First-principles data

The (100) surface of Rb2NaZrOF5 (I4mm) (6.1 Å film) was studied in DFT (r2SCAN), where its average nearest-neighbor distance equals 2.214 angstrom, its separation of the film's two opposite outermost atomic planes equals 5.496 angstrom and its separation of the closest pair of atoms equals 1.881 angstrom.

The (11-20) surface of InAl4AsSb4 (R3m) (4.3 Å film) was studied in hybrid DFT (HSE06), where its average nearest-neighbor distance equals 2.571 angstrom, its separation of the film's two opposite outermost atomic planes equals 3.129 angstrom and its separation of the closest pair of atoms equals 2.397 angstrom.

The (1 0 0) face of TaW3 (Immm, #71) (9.5 Å thick layer) was studied in DFT (r2SCAN), where its average nearest-neighbor distance equals 2.638 angstrom, its separation of the film's two opposite outermost atomic planes equals 8.085 angstrom and its separation of the closest pair of atoms equals 2.476 angstrom.

Within DFT (r2SCAN), the (1 0 1) face of PdZnIn4 (P4/mmm, #123) (11.1 Å thick layer) is found to have an average nearest-neighbor distance of 2.761 angstrom, a separation of the film's two opposite outermost atomic planes of 9.389 angstrom and a separation of the closest pair of atoms of 2.722 angstrom.